According to HSE06 fit to orders, MnH4P2O6 [C2/c] (transition: Néel) has a Curie–Weiss temperature ΘCW from a spin-model fit to HSE06 energies of magnetic orders of -10 K.